Simulation summary

| Formula | Symmetry | Case | Functional | Remark | Result |
|---|---|---|---|---|---|
| (100) Cs2TiClBr5 surface | No. 107 | t_film = 14.9 Å | r2SCAN | - | surface energy per unit area 0.1 J/m2 |
| (11-20) Ca4S3 surface | No. 166 | t_film = 9.9 Å | v2-sregTM | - | mean density of states in a window of roughly ±0.2 eV centred on E_F 0.367 states/eV per atom |
| LaAg4Zn | No. 216 | - | HSEsol | - | mean density of states in a window of roughly ±0.4 eV centred on E_F 0.397 states/eV per atom |
| (001) TaRh2 surface | No. 141 | t_film = 6.0 Å | LDA | - | mean density of states in a window of roughly ±0.2 eV centred on E_F 0.632 states/eV per atom |
| (100) FePd6Zn5 surface | No. 12 | t_film = 6.5 Å | r2SCAN+rVV10 | - | surface energy per unit area 1.6 J/m2 |
| (110) SnTe3 surface | No. 123 | t_film = 12.6 Å | LDA | - | surface energy per unit area 0.2 J/m2 |
| Sr5Ca | No. 189 | - | HSE06 | - | mean atomic volume 55 Å³ per atom |
| Ti3Co | Cmcm | - | HSE06 | - | mean density of states in a window of roughly ±0.4 eV centred on E_F 0.789 states/eV per atom |
| CsAgBr2 | P4/nmm | (001) surface, 10.1 Å film | PBEsol+D3(BJ) | doubtful: it includes the strain energy of another functional's geometry | surface energy per unit area 0.2 J/m2 |
| (110) Y2RuNi surface | No. 225 | t_film = 7.1 Å | PBEsol | - | electron work function 3.7 eV |
| In2AlPSb2 | No. 156 | neutral Al on the In site (site 4 of 4), 48-site supercell | HSE06 | - | calculated highest occupied to lowest unoccupied eigenvalue gap 0.090 eV |
| (100) MgSc2Pt2 surface | No. 127 | t_film = 7.5 Å | LDA | - | calculated E_gap 0.0 eV |